Simulation summary

[GGA-PBEsol] Nd₂ZnTiO₆ (space group P4/mmm), under 5 GPa: magnetic moment = 0.63 μB per atom